crystal & system & functional & remark & initial-state Zn 1s binding-energy shift (relative to its element's mean in the defect-free film) [eV] & initial-state Zn 1s binding-energy shift (relative to the same atom without the defect) [eV] \\
\hline
amorphous InGaZnO4 cooled from the melt at 270 K/ps & Zn atom (bonded to 4 O; to 5 O without the defect; 3.28 Å from the defect) at an O vacancy holding two H (charge +2; as one H on metal and a hydroxyl; the missing O was bonded to 1 In, 1 Ga and 2 Zn; nearest metals Ga at 1.8 Å, Zn at 2.1 Å, In at 2.3 Å, Zn at 2.5 Å and Zn at 3.3 Å) & DFT (r2SCAN) & not checked against measurements; a learned potential made the glass; without the cell's charged background, about 0.2 eV higher per unit of positive charge; with the core hole its sign may differ & 0.20 & 0.55 \\
a-In-Zn-O (cation ratio In:Zn = 1:5) & Zn atom (bonded to 3 O; to 4 O without the defect; 2.76 Å from the defect) at an O vacancy holding one H (charge -1; as H on metal; the missing O was bonded to 4 Zn; nearest metals Zn at 1.8 Å, Zn at 1.9 Å, Zn at 2.2 Å, Zn at 2.8 Å and Zn at 3.4 Å) & DFT (r2SCAN) & not checked against measurements; a learned potential made the glass; it may ionize in a larger cell; metals trap two of the electrons, and in HSE06 such forms are almost never as stable as charge +1; without the cell's charged background, about 0.2 eV higher per unit of positive charge; with the core hole its sign may differ & 1.18 & 0.75 \\
a-In-Zn-O (cation ratio In:Zn = 1:2) & Zn atom (bonded to 3 O; to 4 O without the defect; 2.76 Å from the defect) at interstitial H (charge -1; as a hydroxyl; nearest metals Zn at 2.5 Å, Zn at 2.5 Å, In at 2.5 Å, Zn at 2.6 Å and Zn at 2.8 Å) & DFT (r2SCAN) & not checked against measurements; a learned potential made the glass; metals trap two of the electrons, and in HSE06 such forms are almost never as stable as charge +1; without the cell's charged background, about 0.2 eV higher per unit of positive charge; with the core hole its sign may differ & 0.63 & 0.84 \\
amorphous In-Ga-Zn-O (In:Ga:Zn = 1:3:6) & Zn atom (bonded to 5 O; 3.84 Å from the defect) at an O vacancy (charge 0; the missing O was bonded to 4 Zn; nearest metals Zn at 1.6 Å, Zn at 1.7 Å, Zn at 1.8 Å, Zn at 1.9 Å and Zn at 2.7 Å) & DFT (r2SCAN) & not checked against measurements; a learned potential made the glass; with the core hole its sign may differ & 0.02 & 0.03 \\
a-Ga-Zn-O (cation ratio Ga:Zn = 1:5) & Zn atom (bonded to 3 O; to 4 O without the defect; 1.63 Å from the defect) at an O vacancy holding one H (charge -1; as H on metal; the missing O was bonded to 4 Zn; nearest metals Zn at 1.4 Å, Zn at 1.6 Å, Zn at 1.8 Å, Zn at 2.2 Å and Zn at 3.6 Å) & DFT (r2SCAN) & not checked against measurements; a learned potential made the glass; metals trap two of the electrons, and in HSE06 such forms are almost never as stable as charge +1; without the cell's charged background, about 0.2 eV higher per unit of positive charge; with the core hole its sign may differ & 0.78 & 0.67 \\
a-In-Zn-O (cation ratio In:Zn = 1:3) & Zn atom (bonded to 4 O; 2.85 Å from the defect) at an O vacancy holding one H (charge +1; as H on metal; the missing O was bonded to 3 In and 1 Zn; nearest metals Zn at 2.0 Å, In at 2.1 Å, In at 2.2 Å, In at 2.7 Å and Zn at 2.8 Å) & DFT (r2SCAN) & not checked against measurements; a learned potential made the glass; without the cell's charged background, about 0.2 eV higher per unit of positive charge; with the core hole its sign may differ & 0.23 & -0.23 \\
amorphous In-Ga-Zn-O (In:Ga:Zn = 2:1:3) & Zn atom (bonded to 4 O; 3.21 Å from the defect) at interstitial H (charge -1; as a hydroxyl; nearest metals Zn at 2.4 Å, Zn at 2.6 Å, In at 2.7 Å, In at 2.7 Å and Zn at 2.8 Å) & DFT (r2SCAN) & not checked against measurements; a learned potential made the glass; it may ionize in a larger cell; metals trap two of the electrons, and in HSE06 such forms are almost never as stable as charge +1; includes a lasting rearrangement of the glass; without the cell's charged background, about 0.2 eV higher per unit of positive charge; with the core hole its sign may differ & 0.07 & -0.20 \\
amorphous In-Ga-Zn-O (In:Ga:Zn = 5:1:3) & Zn atom (bonded to 4 O; 3.92 Å from the defect) at an O vacancy (charge 0; the missing O was bonded to 3 In and 1 Zn; nearest metals Zn at 1.6 Å, In at 2.0 Å, In at 2.2 Å, In at 2.4 Å and In at 3.6 Å) & DFT (r2SCAN) & not checked against measurements; a learned potential made the glass; it may ionize in a larger cell; with the core hole its sign may differ & 0.26 & 0.16 \\
amorphous In-Ga-Zn-O (In:Ga:Zn = 10:1:1) & Zn atom (neighbours O at 1.91, 1.96, 2.02 and 2.08 Å; nearest metal In at 3.06 Å; 2.66 Å from the defect) at interstitial H (charge +1; as a hydroxyl; nearest metals In at 2.5 Å, In at 2.7 Å, Zn at 2.7 Å, In at 2.9 Å and In at 3.1 Å) & DFT (r2SCAN) & not checked against measurements; a learned potential made the glass; without the cell's charged background, about 0.2 eV higher per unit of positive charge; with the core hole its sign may differ & 0.45 & 0.72 \\
amorphous In-Ga-Zn oxide (In:Ga:Zn = 2:1:2) & Zn atom (bonded to 4 O; 3.41 Å from the defect) at an O vacancy holding two H (charge 0; as two H on metals; the missing O was bonded to 3 In and 1 Ga; nearest metals Ga at 1.9 Å, In at 2.3 Å, In at 2.6 Å, In at 2.6 Å and Ga at 3.3 Å) & DFT (r2SCAN) & not checked against measurements; a learned potential made the glass; with the core hole its sign may differ & 0.41 & 0.08 \\
amorphous In-Ga-Zn-O (In:Ga:Zn = 1:3:2) & Zn atom (bonded to 3 O and 1 H; to 4 O without the defect; 1.93 Å from the defect) at an O vacancy holding two H (charge +2; as one H on metal and a hydroxyl; the missing O was bonded to 1 In, 1 Ga and 2 Zn; nearest metals Ga at 1.7 Å, Zn at 2.1 Å, Zn at 2.3 Å, In at 2.8 Å and Ga at 3.5 Å) & DFT (r2SCAN) & not checked against measurements; a learned potential made the glass; without the cell's charged background, about 0.2 eV higher per unit of positive charge; with the core hole its sign may differ & 0.83 & 1.06 \\
amorphous In-Ga-Zn-O (In:Ga:Zn = 1:1:2) & Zn atom (bonded to 4 O; 2.46 Å from the defect) at an O vacancy holding one H (charge +1; as H on metal; the missing O was bonded to 2 In and 2 Zn; nearest metals In at 1.9 Å, Zn at 2.5 Å, In at 2.6 Å, Zn at 3.0 Å and Zn at 3.4 Å) & DFT (r2SCAN) & not checked against measurements; a learned potential made the glass; without the cell's charged background, about 0.2 eV higher per unit of positive charge; with the core hole its sign may differ & 0.21 & 0.20 \\
a-In-Zn-O (cation ratio In:Zn = 1:1) & Zn atom (bonded to 4 O; 3.75 Å from the defect) at an O vacancy holding one H (charge +1; as H on metal; the missing O was bonded to 3 In and 1 Zn; nearest metals Zn at 2.0 Å, In at 2.2 Å, In at 2.2 Å, In at 2.7 Å and Zn at 3.3 Å) & DFT (r2SCAN) & not checked against measurements; a learned potential made the glass; without the cell's charged background, about 0.2 eV higher per unit of positive charge; with the core hole its sign may differ & -0.19 & 0.07 \\
amorphous In-Ga-Zn-O (In:Ga:Zn = 1:1:4) & Zn atom (bonded to 4 O; 3.25 Å from the defect) at interstitial H (charge +1; as a hydroxyl; nearest metals Zn at 2.5 Å, Zn at 2.5 Å, Zn at 2.6 Å, Zn at 2.7 Å and Ga at 3.2 Å) & DFT (r2SCAN) & not checked against measurements; a learned potential made the glass; without the cell's charged background, about 0.2 eV higher per unit of positive charge; with the core hole its sign may differ & -0.08 & 0.10 \\
amorphous In-Ga-Zn-O (In:Ga:Zn = 2:1:1) & Zn atom (bonded to 3 O; 3.89 Å from the defect) at an O vacancy (charge 0; the missing O was bonded to 1 In, 1 Ga and 1 Zn; nearest metals Ga at 1.5 Å, In at 1.9 Å, Zn at 2.5 Å, Ga at 3.4 Å and Zn at 3.5 Å) & DFT (r2SCAN) & not checked against measurements; a learned potential made the glass; with the core hole its sign may differ & 0.40 & -0.06 \\
a-Ga-Zn-O (cation ratio Ga:Zn = 1:1) & Zn atom (bonded to 4 O; 2.12 Å from the defect) at an O vacancy (charge +2; the missing O was bonded to 1 Ga and 2 Zn; nearest metals Ga at 1.8 Å, Zn at 2.1 Å, Zn at 2.2 Å, Ga at 3.2 Å and Zn at 3.5 Å) & DFT (r2SCAN) & not checked against measurements; a learned potential made the glass; without the cell's charged background, about 0.2 eV higher per unit of positive charge; with the core hole its sign may differ & 0.06 & 0.38 \\